DFT results

crystal & case & theory & remark & ligand uptake energy (negative = exothermic) [eV] \\
\hline
ZnF2(110) & reaction Zn(dmae)* + F* + Hdmae(g) → Zn(dmae)2* + HF(g) (dmae = 2-dimethylaminoethoxide) at a top Zn atom (originally bonded to 5 F), 1.65 nm² cell & rev-vdW-DF2//r2SCAN+rVV10 & not checked against measurements; a state may be metastable & -0.51 \\
(01-12) GaF3 with one additional GaF3 unit & reaction Ga* + F* + SiBr4(g) → GaBr* + SiFBr3(g) at the added Ga atom (originally bonded to 6 F), 2.01 nm^2 surface supercell & ωB97M-V//r2SCAN+rVV10 & not checked against measurements & -1.02 \\